When monoclinic Fe2(SO4)3 is calculated with r²SCAN+U, the magnetic moment per atom is 0.0 μ_B/atom.

We ran r2SCAN meta-GGA on Na3Pd in Fm-3m and found that its elastic shear modulus is 7 GPa and its Young's modulus of elasticity is 19 GPa.

We ran HSE06 hybrid DFT on monoclinic Eu2MgGa3 in Cm, No. 8 (remark: the magnetic order is undecided) and found that its largest site-resolved magnetic moment is 6.97 μ_B, its saturation magnetization is 0.00 T and its magnetic energy difference ΔE = E_other − EFM (lowest-energy other order) is -7 meV per magnetic atom.

When orthorhombic CeHf2N4 in Pnma, No. 62 is calculated with r2SCAN meta-GGA, the magnetic moment per atom is 0.0 μ_B/atom.

We ran r2SCAN meta-GGA on monoclinic NaNi3O6 in C2/m, No. 12 and found that its elastic shear modulus is 43 GPa and its Young's modulus of elasticity is 109 GPa.

We ran r²SCAN+rVV10 on trigonal In36TcTe17Se18 in P3m1, No. 156 and found that its bulk modulus is 28 GPa.

We ran HSE06 hybrid DFT on orthorhombic HgTa2O6 in Pbcn, No. 60 and found that its calculated Eg is 4.6 eV.

When orthorhombic BaPt2Al in Pmmn, No. 59 is calculated with r2SCAN meta-GGA, the E_form is -1.0 eV per atom.

When BiNiO4 in I41md is calculated with HSE06 hybrid DFT, the calculated Eg is 1.5 eV.

When the (011) surface of HfWRe in Imma is calculated with r2SCAN meta-GGA, the surface energy γ is 3.3 J/m².

We ran r2SCAN meta-GGA on Pt3Cu in Cmmm and found that its elastic shear modulus is 87 GPa and its Young's modulus of elasticity is 234 GPa.

When Co incorporated on the Al sublattice in monoclinic BaAlBO4 in Cm, No. 8 is calculated with the study of a defect (r²SCAN, against HSE06's band edges), the ΔHf of the defect at EF = E_VBM + Eg/2 in its most favorable growth limit is 0.86 eV.

We ran r2SCAN meta-GGA on rhombohedral Fe3SnSi in R-3m, No. 166 and found that its E_form is -0.1 eV per atom.

When trigonal K3V3O8 in P-3m1, No. 164 is calculated with r²SCAN+U, the Li intercalation capacity is 66 mAh/g.

We ran the Bethe-Salpeter equation (on r²SCAN's bands) on tetragonal CuMg2AlS4 in I-42m, No. 121 and found that its Eb^BSE (lowest singlet exciton) is 0.190 eV, its E(first non-dark singlet) − E(S1) is 0.000 meV and its singlet–triplet exchange splitting of the lowest exciton is 29.5 meV.

When GdNb2O6 in P-1 is calculated with r²SCAN+rVV10, the calculated Eg is 0.5 eV.

We ran r²SCAN+rVV10 on the cubic In4GeSe4 (201) surface in Pa-3, No. 205 and found that its surface energy γ is 0.7 J/m².

When the trigonal HfZr2N3 (10-13) surface in P-3m1, No. 164 is calculated with r²SCAN+rVV10, the surface energy γ is 2.2 J/m².

We ran r²SCAN+rVV10 on the orthorhombic AgZnGaTe3 (100) surface in C2221, No. 20 and found that its surface energy γ is 0.5 J/m².

We ran r²SCANh on ScGa24Al7N32 in P1 and found that its magnetic moment per atom is 0.0 μ_B/atom.

When tetragonal Mg8HfPd40Sb7 in I4/mmm, No. 139 is calculated with r2SCAN meta-GGA, the E_form is -0.5 eV per atom.

We ran the study of a defect (r²SCAN+rVV10, against HSE06's band edges) on vanadium incorporated on the Bi sublattice in monoclinic BiS2 in C2/m, No. 12 and found that its ΔHf of the defect at EF = E_VBM + Eg/2 in its most favorable growth limit is 1.58 eV.

We ran r2SCAN meta-GGA on orthorhombic Tl2GeO3 in Cmc21, No. 36 and found that its volume is 19 Å3/atom.

When B2 NiAl in Pm-3m is calculated with r2SCAN meta-GGA, the ρ is 6.06 g/cm3, the formation energy ΔEcp relative to the most competing phases is -55 meV per atom, the cohesive energy is 4.80 eV per atom and the DOS(EF) is 0.39 per eV per atom. In experiments on NiAl (Pm-3m), the density is 5.86 g/cm³.